First-principles data

RPBE predicts that Ru at the Σ5 (001) twist grain boundary in bcc Mo (one solute atom per 0.99 nm²) (remark: only its sign in r2SCAN was checked against measurements) has a change in Griffith work of interfacial separation per solute atom (Rice-Wang, negative if embrittling), solute kept at the site where cleavage finds it of 0.26 eV.

rev-vdW-DF2 gives SiFCH3* dissociation to SiCH3* + F* over the Ru/Si-terminated CsCl-type RuSi(110) slab (remark: this method missed its lab check; no saddle, and the path may rise further; the top lies below the separated reactants or products) a maximum energy along the proposed reaction path, relative to the adsorbed reactant of 0.66 eV.

r²SCAN+rVV10 predicts that Y replacing W (Y<sub>W</sub>) in 2H-WS<sub>2</sub> [P6<sub>3</sub>/mmc, no. 194] (remark: the spin is unsure) has an unpaired electron number in the q = -2 state of 1, an unpaired electron number in the q = -3 state of 0.0 and an on-site magnetic moment of Y in the -2 charge state, integrated over the PAW sphere of 0.08 Bohr magnetons.

optB88-vdW//rev-vdW-DF2 gives hfac* + CH<sub>3</sub>OH* → Hhfac* + CH<sub>3</sub>O* on Rh(111) (Hhfac: hexafluoroacetylacetone (enol), hfac: hexafluoroacetylacetonate) (remark: not checked against measurements) a reaction energy with each species adsorbed separately of -0.10 eV.

PBEsol + non-self-consistent spin-orbit coupling on rescaled r²SCAN geometries gives a freestanding (100) thin film (t = 0.49 nm) of PtAl [P2<sub>1</sub>3, no. 198] (4 atomic layers thick, both Al/Pt surface layers 0.92 Å above the subsurface Al/Pt layer as cut) a DOS at E<sub>F</sub> of 0.398 states/(eV atom).

r²SCAN molecular dynamics gives the recoil ejection of CuBr from the surface of Br-modified Cu(111) (1.5 Br nm⁻² added to the bare surface) (kick along the outward normal to the group CuBr as a whole with ligands that it shared with its neighbours, which has 9 Cu-Cu and 2 Br-Cu bonds to the surface and whose Cu lies 2.02 Å below the highest atom, 0.66 nm² cell at 0 K, one trajectory after a recoil of 5.29 eV) a kinetic energy of the CuBr centre-of-mass motion normal to the surface after 217.18 fs of 0.50 eV and a kinetic energy of the CuBr centre-of-mass motion normal to the surface after 282.95 fs of 0.30 eV.

r²SCAN+rVV10 gives a C atom (in C2F3O2; bonded to 3 F and C) of the adsorbed product of the step OH* + CF3COOH → O2CCF3* + H2O on hydroxylated MgO(111), with 13.1 bridging OH per nm² (coverage 1.09 per nm²) (remark: the product may have lower forms) a minimum C–F bond length of 1.33 Å, a longest C-F bond distance of 1.36 Å, a r(C-C) of 1.57 Å and a height z (z = 0 at the top heavy atom of the adsorbate-free surface) of 2.6 Å.

rev-vdW-DF2//r²SCAN+rVV10 gives the reaction O-H* + HfCl4 → O-HfCl3* + HCl at a full inhibitor layer of butanoic acid (bound by nPrCOOH + OH* → C4H7O2* + H2O; 3.4 per nm²) on a-SiO<sub>2</sub> with a surface OH coverage of 4.1 per nm² (cell footprint 1.45 nm²) (remark: not checked against measurements; from a constrained structure, not a true saddle; one patch of a glass that a learned potential made; the slab has a lower form) a transition-state level, with the zero of energy at the separated reactants of 0.62 eV, a transition-state energy relative to the adsorbed state of 1.98 eV and a shift of the transition-state energy by the inhibitor, inhibited less uninhibited surface, each at its best site of 1.09 eV.

harmonic transition-state theory on optB88-vdW//rev-vdW-DF2 predicts that the reaction Al(C2H5)2(acac)* → Al(C2H5)(acac)* + C2H5* on Al/Rh-terminated RhAl(110) (acac: acetylacetonate) (remark: the same calculation in rev-vdW-DF2 missed its lab check on barriers; DFT didn't follow the whole path) has a log10 k<sub>fwd</sub> (s⁻¹) at 200 °C of 7.1, a log10 k<sub>fwd</sub> (s⁻¹) at 300 °C of 7.9, a log10 k<sub>fwd</sub> (s⁻¹) at 400 °C of 8.5, a lg(k<sub>rev</sub>/s⁻¹) at 300 °C, site-normalised, unit coverages of 4.6 and a common logarithm of the reaction probability per molecule striking the surface from the gas at 300 °C of 0.0.

B2GP-PLYP-D3(BJ)//ωB97X-D3(BJ) gives the gas-phase dissociative electron attachment e⁻ + Sn(vinyl) → Sn⁻ + C2H3 (remark: not checked against measurements) a thermochemical onset at 0 K of 1.57 eV.

scalar-relativistic r²SCAN gives an isolated pair of neutral Li and Be atoms (lowest electronic state found, spin-unrestricted) a spin-squared expectation value ⟨S²⟩ at 0.05 Å of 3.76, a spin-squared expectation value ⟨S²⟩ at 0.07 Å of 3.76, a spin-squared expectation value ⟨S²⟩ at 0.1 Å of 3.76, a spin-squared expectation value ⟨S²⟩ at 0.125 Å of 0.76, a spin-squared expectation value ⟨S²⟩ at 0.15 Å of 0.76 and a spin-squared expectation value ⟨S²⟩ at 0.2 Å of 0.76.

r²SCAN+rVV10 gives ZrCl<sub>4</sub> on AlN(0001) terminated by a 3:1 mix of NH<sub>2</sub> and NH<sub>3</sub> on the top Al atoms (1.00 intact molecules per nm²) (remark: not checked against measurements; the slab has an unscreened polarization field) an E<sub>slab</sub>+ads − E<sub>slab</sub> − E<sub>ads</sub>,free of -1.73 eV.

PW6B95-D3(BJ)//ωB97X-D3(BJ) gives the gas-phase reaction Pt(CH<sub>2</sub>CHCH<sub>2</sub>)<sub>2</sub> + N<sub>2</sub>H<sub>4</sub> → Pt(CH<sub>2</sub>CHCH<sub>2</sub>)(NH<sub>2</sub>NH) + CH<sub>3</sub>CHCH<sub>2</sub> (remark: the same calculation in ωB97M-V missed its lab check on transition metals' reaction enthalpies) a 298 K reaction enthalpy of 33.7 kJ/mol.

harmonic transition-state theory on optB88-vdW//rev-vdW-DF2 gives cleavage of hydrogen from surface-bound SiH<sub>2</sub>Cl<sub>2</sub>, with SiHCl<sub>2</sub> and H both staying adsorbed, on C54-TiSi<sub>2</sub>(111) terminated by silicon (remark: the same calculation in rev-vdW-DF2 missed its lab check on barriers; no saddle, as the path falls straight to the products) a log10 k<sub>fwd</sub> (s⁻¹) at 200 °C of 12.9, a log10 k<sub>fwd</sub> (s⁻¹) at 300 °C of 12.8, a log10 k<sub>fwd</sub> (s⁻¹) at 400 °C of 12.8, a lg(k<sub>rev</sub>/s⁻¹) at 300 °C, site-normalised, unit coverages of 8.4 and a common logarithm of the reaction probability per molecule striking the surface from the gas at 300 °C of -0.2.

ωB97M-V//PBE0-D3(BJ) gives the gas-phase reaction SiH3OC(CF3)(CHC(CF3)(O)) → SiH2OC(CF3)(CHC(CF3)(O)) + H a ΔH_298K of reaction of 168.0 kJ/mol.

harmonic transition-state theory on optB88-vdW//rev-vdW-DF2 gives CH<sub>3</sub>C(CH)OH* → CH<sub>2</sub>C(CH)OH* + H* on Ru(0001) (remark: the same calculation in rev-vdW-DF2 missed its lab check on barriers) a log10 k<sub>fwd</sub> (s⁻¹) at 200 °C of 6.5, a log10 k<sub>fwd</sub> (s⁻¹) at 300 °C of 7.7, a log10 k<sub>fwd</sub> (s⁻¹) at 400 °C of 8.6 and a lg(k<sub>rev</sub>/s⁻¹) at 300 °C, site-normalised, unit coverages of 5.9.

ωB97M-V/SMD//B3LYP-D4 predicts that the first intermediate in the aqueous cleavage of the Si-Si bond of Si(OH)3-SiH2OH (a cluster model of silicon) by OH⁻ (3 further explicit waters, etchant at 1 mol/L, associative path; at this point: adduct) has a Wiberg bond order (WBO) of the silicon–silicon bond to the leaving group of 0.83, an IAO net charge q(Si) of the central atom of 1.51 e and a q<sub>IAO</sub>(leaving Si) of 0.67 e.

transition-state theory on r²SCAN+rVV10 (no better than guessing on published processes) predicts that the initial uptake of tricarbonyl(trimethylenemethane)ruthenium after the inhibitor (dimethylamino)trimethylsilane (100 Pa; a layer with a one-molecule gap in each cell wherever it stays) on clean Ru(0001) surface versus an a-Ta<sub>2</sub>O<sub>5</sub> surface with 4.7 OH groups per nm² (10 Pa precursor partial pressure) (remark: this method missed its lab check on sticking probabilities; first steps on ideal surfaces, not a film's selectivity; one patch of a glass that a learned potential made; the limits are for a further step that takes 1 s or no time; the slab has a lower form; this approach missed its lab check on selectivity; uptake on Ru(0001) may be too high) has a lower bound on the uptake rate on Ru(0001) relative to that on Ta<sub>2</sub>O<sub>5</sub> at 150 °C, as log10 of 20.7 and an upper end of the range of log10(rate on Ru(0001) / rate on Ta<sub>2</sub>O<sub>5</sub>) for uptake at 150 °C of 25.0.

ωB97M-V//ωB97X-D3(BJ) gives the gas-phase fragmentation of the loose ion–neutral complex C<sub>2</sub>H<sub>5</sub>Cl⁻ to H⁻ + CH<sub>2</sub>ClCH<sub>2</sub> (parent molecule: chloroethane) (remark: not checked against measurements) a 0 K dissociation energy of 3.70 eV.

HSE06 gives Mn on Ga's site in InGaZnO4 [P2/m] (with its cations ordered, net spin 2 μB at charge +2 and 3 μB at charge +1) (remark: such barriers missed their lab check, and real ones can be far lower) a classical activation energy for electron capture at charge +2, from the CC diagram of 0.37 eV and a classical h⁺ capture barrier (CCD curve crossing, q<sub>initial</sub> = +1) of 0.18 eV.

PBEsol gives the 12-formula-unit anatase TiO<sub>2</sub> cell containing 4 Al_Ti and 2 oxygen vacancies (V_O) (lowest-energy configuration found, relaxed to zero stress, space group C2/c, parent anatase axes with a ≤ b, single domain at 0 K and constant strain) (remark: the same calculation in r2SCAN+rVV10 missed its lab check) a secant permittivity along b between ±1 MV/cm of 19.7, an induced polarization ΔP along b at E = 1 MV/cm of 1.66 μC cm⁻² and a stored energy density ∫E dP from 0 to 1 MV/cm along b of 0.83 J/cm³.

ωB97M-V//ωB97X-D3(BJ) predicts that gas-phase elimination of an atomic bromine anion from GeFBr<sub>2</sub>⁻ to leave GeFBr (remark: not checked against measurements) has a 0 K dissociation energy of 1.83 eV.

r2SCAN predicts that N on O's site in amorphous In-Ga-Zn oxide (In:Ga:Zn = 3:2:1) (at an O site originally bonded to Ga at 1.91 Å, In at 2.17 Å, In at 2.21 Å, Zn at 2.24 Å, Fermi level at the conduction band minimum, against ½N2 and ½O2) (remark: a learned potential made the glass; not checked against measurements, and a related check on crystals missed; one site in one model) has a charged-state formation energy (q = +1) of 5.62 eV and a charged-state formation energy (q = -1) of 4.15 eV.

r²SCAN+rVV10 gives the reaction Si-O + HF → Si-F + H-O of one molecule with one Si-O bond in a-Si<sub>2</sub>N<sub>2</sub>O (scission of a representative 1.61 Å bond, with 3 O and 1 N around the attacked silicon and 2 Si subtending 122° at the leaving oxygen) (remark: this method missed its lab check on reaction energies; a learned potential made the glass; the attacked bond doesn't fully break) a reaction energy relative to the gas-phase molecule and the pristine glass (negative = exothermic) of 0.83 eV.

transition-state theory on HSE06-D3(BJ)//r²SCAN+rVV10 predicts that (1,3-cyclohexadiene)(p-cymene)ruthenium adsorbed on a-TiO<sub>2</sub> with a surface OH coverage of 4.1 per nm² (1.46 nm² supercell, gas pressure 10 Pa) (remark: not checked against measurements; one patch of a glass that a learned potential made) has a log10 of the equilibrium fractional coverage of the molecular (non-dissociated) precursor state at 250 °C, ignoring its reactions of -0.8.

transition-state theory on rev-vdW-DF2//r²SCAN+rVV10 (no better than guessing on published processes) gives the initial uptake of bis(ethylcyclopentadienyl)ruthenium after the inhibitor (dimethylamino)trimethylsilane (100 Pa; a full layer wherever it stays) on uncovered Mo(110) compared with a SiOCH surrogate, methylated amorphous SiO<sub>2</sub> carrying 2.8 Si-bound CH<sub>3</sub> and 1.4 OH per nm² (10 Pa precursor partial pressure) (remark: this method missed its lab check on sticking probabilities; first steps on ideal surfaces, not a film's selectivity; one patch of a glass that a learned potential made; the slab may have a lower form; this approach missed its lab check on selectivity; uptake on Mo(110) may be too high) a base-10 logarithm of the uptake rate on Mo(110) relative to SiOCH at 150 °C of 16.8, a base-10 logarithm of the uptake rate on Mo(110) relative to SiOCH at 250 °C of 12.5 and a base-10 logarithm of the uptake rate on Mo(110) relative to SiOCH at 350 °C of 9.8.

ωB97M-V//ωB97X-D3(BJ) predicts that the gas-phase dissociative ionization e⁻ + SiHFBr → SiFBr⁺ + H + 2 e⁻ (remark: not checked against measurements) has a thermochemical onset at 0 K of 11.61 eV.

r²SCAN-D4//PBE0-D3(BJ) gives the gas-phase reaction Y(NEt2)3 + NH3 → Y(NH2)(NEt2)2 + HNEt2 (remark: not checked against measurements) a ΔH_298K for the reaction of 11.8 kJ/mol.

r2SCAN gives Hf<sub>0.5</sub>Zr<sub>0.5</sub>O<sub>2</sub> (polar orthorhombic Pca2₁) doped with Ga on 6.25% of the cation sublattice and charge-balanced by vacancies on 1.56% of O sites (zero external stress, random alloy modelled by one Hf<sub>15</sub>Zr<sub>15</sub>Ga<sub>2</sub>O<sub>63</sub> SQS) (remark: not checked against measurements) a lattice parameter a of 5.264 Å, a lattice constant b of 5.038 Å and a lattice parameter c of 5.074 Å.

optB88-vdW//rev-vdW-DF2 predicts that SiHN(C(CH<sub>3</sub>)(NCH(CH<sub>3</sub>)<sub>2</sub>))(CH(CH<sub>3</sub>)<sub>2</sub>)/NiSi(111) (Ni/Si-terminated) (remark: the same calculation in rev-vdW-DF2 missed its lab check; the surface itself rearranges) has a formation energy ΔE<sub>f</sub> with respect to gaseous CH<sub>4</sub>, NH<sub>3</sub>, SiH<sub>4</sub> and H<sub>2</sub> of 4.29 eV.

RPBE//r²SCAN+rVV10 gives a neutral Sb atom on Si's site in clean silicon (001) 2×1 surface under an equibiaxial in-plane strain of +1.5% (cell cross-section 2.44 nm² parallel to the surface) (remark: r2SCAN+rVV10 missed its lab check) a sixth-layer segregation energy, referenced to the ninth layer, negative if favourable of -0.12 eV.

transition-state theory on PBE0-D3(BJ) on r²SCAN+rVV10 geometries predicts that one triplet O2 molecule in amorphous carbon-doped silicon oxide (SiCOH) with a methyl/Si molar ratio of unity (represented by Si<sub>22</sub>C<sub>22</sub>O<sub>33</sub>H<sub>66</sub>) (remark: not checked against measurements; the glass is a bond-switching model; the search can miss sites where the gas takes an electron or reacts; uncertain by an order of magnitude or more; a real film may be far more permeable; in some cells a lower path may be missing, or what the saddle joins is unconfirmed, or the barrier is only a lower bound for its path, or the top is approximate, as no saddle converged, or the gas only turns or shifts at the saddle, or one of the path's saddles is unconfirmed, so the barrier may be too low) has a log10 P (P in mol m⁻¹ s⁻¹ Pa⁻¹, dilute gas, 25 °C, median of 5 cells) of -17.7, a log10 P (P in mol m⁻¹ s⁻¹ Pa⁻¹, dilute gas, 200 °C, median of 5 cells) of -16.4 and a log10 P (P in mol m⁻¹ s⁻¹ Pa⁻¹, dilute gas, 400 °C, median of 5 cells) of -15.7.